DFT results

Nb₂V₂W₃ (C2/m); r2SCAN; reflectance (450 nm) 56 %; reflectance (550 nm) 56 %; reflectance (633 nm) 59 %; reflectance (650 nm) 60 %
LiSnS₂ (R3̄m); r2SCAN; reflectance (450 nm) 29 %; reflectance (550 nm) 27 %; reflectance (633 nm) 22 %; reflectance (650 nm) 20 %
Y4CTe2Se (P2/m); r2SCAN; reflectance (450 nm) 25 %; reflectance (550 nm) 29 %; reflectance (633 nm) 30 %; reflectance (650 nm) 31 %
Ca₃Hg₂In (P4/mmm); r2SCAN; reflectance (450 nm) 56 %; reflectance (550 nm) 61 %; reflectance (633 nm) 69 %; reflectance (650 nm) 69 %
Ca₄Pt (Cmce); r²SCAN+rVV10; reflectance (450 nm) 61 %; reflectance (550 nm) 66 %; reflectance (633 nm) 69 %; reflectance (650 nm) 69 %
La₂Y₂S₃ (C2/m); r²SCAN+rVV10; reflectance (450 nm) 32 %; reflectance (550 nm) 49 %; reflectance (633 nm) 60 %; reflectance (650 nm) 61 %
Y₄RuSe₃ (Cmmm); r2SCAN; reflectance (450 nm) 36 %; reflectance (550 nm) 38 %; reflectance (633 nm) 32 %; reflectance (650 nm) 32 %
In₈Sb (I4/mmm); r2SCAN; reflectance (450 nm) 83 %; reflectance (550 nm) 86 %; reflectance (633 nm) 85 %; reflectance (650 nm) 85 %
Nb₃As₂ (P4/m); r2SCAN; reflectance (450 nm) 47 %; reflectance (550 nm) 52 %; reflectance (633 nm) 55 %; reflectance (650 nm) 55 %
SnTe₂ (tin ditelluride) (Pbca); r²SCAN+rVV10; reflectance (450 nm) 43 %; reflectance (550 nm) 39 %; reflectance (633 nm) 41 %; reflectance (650 nm) 41 %
SrZnIn₂ (Cmcm); r2SCAN; reflectance (450 nm) 54 %; reflectance (550 nm) 55 %; reflectance (633 nm) 54 %; reflectance (650 nm) 54 %
Ag₃Cd₄ (Immm); r2SCAN; reflectance (450 nm) 74 %; reflectance (550 nm) 71 %; reflectance (633 nm) 75 %; reflectance (650 nm) 75 %
BaAg3As2 (C2/m); r2SCAN; reflectance (450 nm) 44 %; reflectance (550 nm) 43 %; reflectance (633 nm) 40 %; reflectance (650 nm) 39 %
Zr2RhIn (P4/mmm); r2SCAN; reflectance (450 nm) 49 %; reflectance (550 nm) 48 %; reflectance (633 nm) 52 %; reflectance (650 nm) 52 %
SrIrAl2 (Cmcm); r2SCAN; reflectance (450 nm) 41 %; reflectance (550 nm) 45 %; reflectance (633 nm) 60 %; reflectance (650 nm) 62 %
Nb₁₄RhIr (Cmmm); r2SCAN; reflectance (450 nm) 57 %; reflectance (550 nm) 65 %; reflectance (633 nm) 68 %; reflectance (650 nm) 68 %
Sc₂FePdC (P4/mmm); r2SCAN; reflectance (450 nm) 41 %; reflectance (550 nm) 45 %; reflectance (633 nm) 45 %; reflectance (650 nm) 46 %
Pt₄AuZn (P4/mmm); r2SCAN; reflectance (450 nm) 59 %; reflectance (550 nm) 66 %; reflectance (633 nm) 67 %; reflectance (650 nm) 68 %
Nb2Cu3Zn (P63/mmc); r2SCAN; reflectance (450 nm) 56 %; reflectance (550 nm) 62 %; reflectance (633 nm) 63 %; reflectance (650 nm) 62 %
Y₂Pd₄GaAl₃ (P4̄m2); r2SCAN; reflectance (450 nm) 46 %; reflectance (550 nm) 60 %; reflectance (633 nm) 72 %; reflectance (650 nm) 72 %
HoNiC₂ (Amm2); r2SCAN; reflectance (450 nm) 33 %; reflectance (550 nm) 39 %; reflectance (633 nm) 45 %; reflectance (650 nm) 45 %
HfZrCSe (P6̄m2); r2SCAN; reflectance (450 nm) 35 %; reflectance (550 nm) 44 %; reflectance (633 nm) 52 %; reflectance (650 nm) 53 %
LaRhSi (Pnma); r2SCAN; reflectance (450 nm) 51 %; reflectance (550 nm) 50 %; reflectance (633 nm) 44 %; reflectance (650 nm) 44 %
La₄InAl₃ (R3̄m); r2SCAN; reflectance (450 nm) 67 %; reflectance (550 nm) 59 %; reflectance (633 nm) 58 %; reflectance (650 nm) 60 %
La6N5F (C2/m); r2SCAN; reflectance (450 nm) 18 %; reflectance (550 nm) 14 %; reflectance (633 nm) 7 %; reflectance (650 nm) 5 %
Y₆AsP₃Se₂ (C2/m); r2SCAN; reflectance (450 nm) 31 %; reflectance (550 nm) 25 %; reflectance (633 nm) 23 %; reflectance (650 nm) 22 %
ZrAl₄C₄ (P3̄m1); r2SCAN; reflectance (450 nm) 21 %; reflectance (550 nm) 23 %; reflectance (633 nm) 36 %; reflectance (650 nm) 37 %
ZrRuIr2 (P4/mmm); r2SCAN; reflectance (450 nm) 51 %; reflectance (550 nm) 55 %; reflectance (633 nm) 62 %; reflectance (650 nm) 62 %
BaYSe₂ (R3m); r²SCAN+rVV10; reflectance (450 nm) 13 %; reflectance (550 nm) 8 %; reflectance (633 nm) 8 %; reflectance (650 nm) 11 %
AuCu3-type LaBi₃; r²SCAN+rVV10; reflectance (450 nm) 65 %; reflectance (550 nm) 68 %; reflectance (633 nm) 72 %; reflectance (650 nm) 72 %
AgAu₄ (Immm); r2SCAN; reflectance (450 nm) 42 %; reflectance (550 nm) 66 %; reflectance (633 nm) 93 %; reflectance (650 nm) 93 %
Ca₂Pd₆SiP (Pmmn); r2SCAN; reflectance (450 nm) 48 %; reflectance (550 nm) 46 %; reflectance (633 nm) 47 %; reflectance (650 nm) 47 %